Simulation summary

Within OFR2, Si2N2O (Cmc21) (+1.6% biaxial strain in the (100) plane) is found to have an energy difference ΔE with respect to the unstrained lattice of 4.899 meV atom⁻¹ and an average of the two in-plane principal stresses (tension taken as positive) of 4.402 GPa.

Within r2SCAN, Ti$_{4}$ZrN$_{4}$ (titanium zirconium nitride) (I4/m) (-3% isotropic strain within the (001) plane) is found to have an energy difference ΔE with respect to the unstrained lattice of 32.42 meV atom⁻¹ and an average of the two in-plane principal stresses (tension taken as positive) of -15.69 GPa.

NaIn$_{2}$I$_{3}$ (sodium indium iodide) (Immm) (-3% isotropic strain within the (010) plane) was studied in r2SCAN, where its energy difference ΔE with respect to the unstrained lattice equals 10.52 meV atom⁻¹ and its average of the two in-plane principal stresses (tension taken as positive) equals -1.545 GPa.

Within LDA, beta-arsenic telluride (+1.6% isotropic strain within the (0001) plane) is found to have an energy difference ΔE with respect to the unstrained lattice of 3.601 meV atom⁻¹ and an average of the two in-plane principal stresses (tension taken as positive) of 1.357 GPa.

Zn$_{3}$TeS$_{2}$ (I2$_{1}$2$_{1}$2$_{1}$) (+2% isotropic strain within the (001) plane) was studied in r2SCAN, where its energy difference ΔE with respect to the unstrained lattice equals 5.850 meV atom⁻¹ and its average of the two in-plane principal stresses (tension taken as positive) equals 2.255 GPa.

Within LDA, AlGa3P2Sb2 (C2) (-2% biaxial strain in the (100) plane) is found to have an energy difference ΔE with respect to the unstrained lattice of 6.957 meV atom⁻¹ and an average of the two in-plane principal stresses (tension taken as positive) of -2.437 GPa.

AlB$_{2}$P$_{2}$As (I-4m2) (+3% (100) biaxial strain, out-of-plane dimension fixed) was studied in r²SCAN+D4, where its energy difference ΔE with respect to the unstrained lattice equals 26.48 meV atom⁻¹ and its average of the two in-plane principal stresses (tension taken as positive) equals 8.943 GPa.

Within r2SCAN, lanthanum tantalate (LaTaO$_{4}$) (Cmc2$_{1}$) (+1.5% isotropic strain within the (100) plane) is found to have an energy difference ΔE with respect to the unstrained lattice of 4.157 meV atom⁻¹ and an average of the two in-plane principal stresses (tension taken as positive) of 3.175 GPa.

Ge$_{5}$Si$_{2}$C (P3m1) (+1.5% strain along the [11-20] axis, no transverse cell relaxation) was studied in SevenNet-0 (machine-learned potential), where its energy difference ΔE with respect to the unstrained lattice equals 1.191 meV atom⁻¹ and its σ$_{uniaxial}$ (tensile > 0) equals 1.324 GPa.

tungsten trioxide (WO$_{3}$) (P-42$_{1}$m) (-1.5% isotropic strain within the (001) plane) was studied in PBEsol (remark: doubtful: the cell's symmetry or starting geometry may have kept it from a lower structure), where its energy difference ΔE with respect to the unstrained lattice equals 6.747 meV atom⁻¹ and its average of the two in-plane principal stresses (tension taken as positive) equals -3.261 GPa.

RbMoSeO$_{6}$ (P312) (+2% axial strain in the [11-20] direction) was studied in PET-OMat-S (machine-learned potential), where its energy difference ΔE with respect to the unstrained lattice equals 1.475 meV atom⁻¹ and its σ$_{uniaxial}$ (tensile > 0) equals 1.564 GPa.

Within r2SCAN, Ga2Se2Te (I41md) (+1% uniaxial strain along [001], other dimensions held) is found to have an energy difference ΔE with respect to the unstrained lattice of 0.402 meV atom⁻¹ and a σ$_{uniaxial}$ (tensile > 0) of 0.438 GPa.

Sc$_{2}$InAlN$_{4}$ (scandium indium aluminum nitride) (P4mm) (+0.75% isotropic strain within the (001) plane) was studied in PBEsol, where its energy difference ΔE with respect to the unstrained lattice equals 1.297 meV atom⁻¹ and its average of the two in-plane principal stresses (tension taken as positive) equals 2.687 GPa.

Within MACE-MPA-0 (machine-learned potential), Cu$_{4}$ZrS$_{4}$ (copper zirconium sulfide) (I-42m) (+1.6% isotropic strain within the (110) plane) is found to have an energy difference ΔE with respect to the unstrained lattice of 3.765 meV atom⁻¹ and an average of the two in-plane principal stresses (tension taken as positive) of 1.945 GPa.

Within r2SCAN, lithium peroxide (LiO) (C2/m) (-3.6% axial strain in the [010] direction) is found to have an energy difference ΔE with respect to the unstrained lattice of 4.098 meV atom⁻¹ and a σ$_{uniaxial}$ (tensile > 0) of -3.350 GPa.

Within r²SCAN+SOC, BaMgZrSe$_{4}$ (barium magnesium zirconium selenide) (P4/nbm) (+2.4% isotropic strain within the (001) plane) is found to have an energy difference ΔE with respect to the unstrained lattice of 5.739 meV atom⁻¹ and an average of the two in-plane principal stresses (tension taken as positive) of 1.126 GPa.

Within vdW-DF-cx, PtS2Cl2 (C2/m) (+0.8% uniaxial strain along [010]) is found to have an energy difference ΔE with respect to the unstrained lattice of 0.420 meV atom⁻¹ and a σ$_{uniaxial}$ (tensile > 0) of 0.820 GPa.

SrCa3O4 (Pm-3m) (+3% biaxial strain in the (001) plane, other dimensions held) was studied in rigid-ion Morse (force field), where its energy difference ΔE with respect to the unstrained lattice equals 19.29 meV atom⁻¹ and its average of the two in-plane principal stresses (tension taken as positive) equals 6.449 GPa.

Within r²SCAN+D3(BJ), BSi$_{2}$As (I-42d) (-0.75% isotropic strain within the (001) plane) is found to have an energy difference ΔE with respect to the unstrained lattice of 1.372 meV atom⁻¹ and an average of the two in-plane principal stresses (tension taken as positive) of -1.848 GPa.

Within GFN1-xTB (tight binding), AlB$_{7}$N$_{8}$ (P3m1) (+1% (0001) biaxial strain, out-of-plane dimension fixed) is found to have an energy difference ΔE with respect to the unstrained lattice of 3.434 meV atom⁻¹ and an average of the two in-plane principal stresses (tension taken as positive) of 8.217 GPa.

Within PBEsol, ZnSnP2 (P-4m2) (+2% biaxial strain in the (001) plane) is found to have an energy difference ΔE with respect to the unstrained lattice of 5.661 meV atom⁻¹ and an average of the two in-plane principal stresses (tension taken as positive) of 2.054 GPa.

Within LDA, Pb5SSe3Te (I4mm) (-1.5% uniaxial strain along [001]) is found to have an energy difference ΔE with respect to the unstrained lattice of 2.551 meV atom⁻¹ and a σ$_{uniaxial}$ (tensile > 0) of -2.067 GPa.

Cd3HgS2Se2 (R3m) (+2.25% shear strain between [0001] and [11-20]) was studied in LDA, where its energy difference ΔE with respect to the unstrained lattice equals 0.589 meV atom⁻¹ and its σ$_{shear}$ equals 0.322 GPa.

Within vdW-DF3-opt2, TlHF$_{2}$ (R-3m) (+0.5% axial strain in the [0001] direction) is found to have an energy difference ΔE with respect to the unstrained lattice of 0.017 meV atom⁻¹ and a σ$_{uniaxial}$ (tensile > 0) of 0.074 GPa.

Al$_{4}$N$_{3}$P (Cm) (under +1.5% shear between [010] and [100]) was studied in PET-OMat-S (machine-learned potential), where its energy difference ΔE with respect to the unstrained lattice equals 0.839 meV atom⁻¹ and its σ$_{shear}$ equals 1.324 GPa.

InAl$_{7}$N$_{5}$AsP$_{2}$ (Pm) (+1% axial strain in the [010] direction) was studied in PBEsol, where its energy difference ΔE with respect to the unstrained lattice equals 0.529 meV atom⁻¹ and its σ$_{uniaxial}$ (tensile > 0) equals 1.354 GPa.

intermetallic Ir$_{2}$PdGa$_{3}$ (P4/mmm) (under +3% shear between [100] and [001]) was studied in MACE-MPA-0 (machine-learned potential), where its energy difference ΔE with respect to the unstrained lattice equals 1.913 meV atom⁻¹ and its σ$_{shear}$ equals 1.419 GPa.

LiGaSSe (I2$_{1}$2$_{1}$2$_{1}$) (-1% isotropic strain within the (010) plane) was studied in r2SCAN, where its energy difference ΔE with respect to the unstrained lattice equals 0.929 meV atom⁻¹ and its average of the two in-plane principal stresses (tension taken as positive) equals -0.700 GPa.

Na$_{2}$PdC$_{2}$ (sodium palladium carbide) (P-3m1) (-3.6% axial strain in the [0001] direction) was studied in PBEsol, where its energy difference ΔE with respect to the unstrained lattice equals 30.84 meV atom⁻¹ and its σ$_{uniaxial}$ (tensile > 0) equals -16.08 GPa.

Within rigid-ion Morse (force field), ilmenite-type magnesium titanate (-2.4% axial strain in the [1-100] direction) is found to have an energy difference ΔE with respect to the unstrained lattice of 5.121 meV atom⁻¹ and a σ$_{uniaxial}$ (tensile > 0) of -6.543 GPa.

Within PBEsol, Ir5Al4Ge (P4/mmm) (-1% uniaxial strain along [110]) (remark: doubtful: the k-mesh, or the interpolation on it, may be too coarse) is found to have an energy difference ΔE with respect to the unstrained lattice of 0.268 meV atom⁻¹.

Within PET-OMat-S (machine-learned potential), B3 zinc oxide (under +3.38% shear between [001] and [110]) is found to have an energy difference ΔE with respect to the unstrained lattice of 2.882 meV atom⁻¹ and a σ$_{shear}$ of 2.195 GPa.